First-principles data

Formula & Space group & System & Theory & Result \\
\hline
Cd4S3Te & Pmm2 & - & LDA & Γ-point frequency of the computational cell's topmost phonon branch 288.5 cm⁻¹ \\
scheelite-type RbTcO4 & I41/a & - & PBEsol & Γ-point frequency of the computational cell's topmost phonon branch 923.3 cm⁻¹ \\
thortveitite-type In2Si2O7 & - & - & PBEsol & Γ-point frequency of the computational cell's topmost phonon branch 1131 cm⁻¹ \\
SnSiO4 & F222 & - & rigid-ion Morse (force field) & Γ-point frequency of the computational cell's topmost phonon branch 1047 cm⁻¹ \\
spinel CdIn2O4 & Fd-3m & - & PBEsol & Γ-point frequency of the computational cell's topmost phonon branch 584.0 cm⁻¹ \\
B4P3N & - & sheet & PBE & Γ-point frequency of the computational cell's topmost phonon branch 1090 cm⁻¹ \\
MgAl & Pmma & - & MEAM (force field) & Γ-point frequency of the computational cell's topmost phonon branch 298.4 cm⁻¹; mixing energy relative to Mg and Al in the P63/mmc structure -17.34 meV atom⁻¹ \\
NaLaHf2O6 & Imm2 & - & PBEsol & Γ-point frequency of the computational cell's topmost phonon branch 800.6 cm⁻¹ \\